DFT results

w-Ga₀.₇₅Sc₀.₂₅N:Y with Y at 2.08% of cation sites, cell relaxed to zero stress, single Ga₃₅Sc₁₂YN₄₈ SQS, all units switched together via the layered hexagonal phase | PBEsol (remark: not checked against measurements) | polarization reversal barrier 237.2 meV per formula unit | reaction energy of polarization switching, E_final − E_initial, without dopant rearrangement 3.8 meV per formula unit
polar orthorhombic (Pca21) Hf0.5Zr0.5O2 with Gd on 12.5% of the cation sites and Nb on 12.5% of the cation sites, stress-free, one quasi-random Hf12Zr12Gd4Nb4O64 cell, uniform polarization reversal through the tetragonal structure | LDA (remark: not checked against measurements) | polarization reversal barrier 30.5 meV per formula unit | reaction energy of polarization switching, E_final − E_initial, without dopant rearrangement -4.9 meV per formula unit | switched charge density along c divided by two (Ps) 55.8 μC cm⁻²
substoichiometric polar Pca2_1 HfO₂ with uncompensated oxygen vacancies occupying 3.12% of the O sublattice, stress-free Hf₃₂O₆₂ supercell, uniform polarization switching through the Pbcm phase, oxygen passing through the cation planes | PBEsol (remark: not checked against measurements) | polarization reversal barrier 146.9 meV per formula unit | reaction energy of polarization switching, E_final − E_initial, without dopant rearrangement 0.0 meV per formula unit | switched charge density along c divided by two (Ps) 66.5 μC cm⁻²
Sc/F co-substituted polar orthorhombic Hf₀.₅Zr₀.₅O₂, Sc at 6.25% of the cation sublattice and F at 3.12% of the anion sublattice, zero pressure, single Hf₁₅Zr₁₅Sc₂O₆₂F₂ SQS realization, lowest switching path found with all atoms free to move independently, 32 f.u. | r²SCAN+rVV10 (remark: not checked against measurements) | polarization reversal barrier 49.7 meV per formula unit